Computed values

revPBE gives the (11-20) surface of RuIr intermetallic (R-3m) (9.5 Å thick film) a density of states within about 0.2 eV of the Fermi energy of 1.293 states/eV per atom.
PET-OMat-S (machine-learned potential) gives a neutral nitrogen-site vacancy (V_N) (site 2 of 2) in scandium gallium aluminum nitride ScGa2Al3N6 (C2/m) (supercell size: 36 atoms, reference: pure elements) an energy of formation of 3.23 eV.
revPBE+D3(BJ) gives oxygen at the nitrogen position (O_N) (site 4 of 6) in indium aluminum nitride InAlN2 (Cm) (1 in every 18 substituted) a calculated widest gap in the density of states around EF of 0.977 eV and a calculated HOMO-LUMO gap of 0.000 eV. As measured, Al0.5In0.5N (alloy, wurtzite, P63mc) has an optical gap of 2.56 eV (film, sputtered on sapphire, degenerate n-type 10^20-10^21 cm-3, Burstein-Moss shifted).
r2SCAN meta-GGA gives the (110) surface of tungsten molybdenum silicide WMoSi4 (P4/mmm) (4.5 Å thick film) a mean nearest-neighbour (NN) spacing of 2.518 Å, a vertical distance between the film's topmost and bottommost nuclei of 2.610 Å and a shortest interatomic distance of 2.496 Å.
DFT (PBEsol) predicts that the (100) surface of Ni3Fe (I4/mmm) (3.5 Å film) has a density of states within about 0.2 eV of the Fermi energy of 1.255 states/eV per atom, a spin polarization around the Fermi energy of -68.44 % and a highest spin moment of any atom of 3.039 Bohr magnetons.
DFT (PBEsol) predicts that a neutral rhodium-site vacancy (V_Rh) in neodymium rhodium silicide NdRh2Si2 (I4/mmm) (supercell size: 25 atoms, reference: pure elements) has an energy of formation of 2.86 eV.
DFT-LDA predicts that a freestanding sheet of copper tin oxide CuSnO2 (P4mm) (1-layer) (remark: doubtful) has a density of states within about 0.2 eV of the Fermi energy of 0.248 states/eV per atom.
DFT (PBEsol) predicts that the scandium gallium indium oxide ScGaIn2O6 (R3) has an electron effective mass of 0.28 mₑ.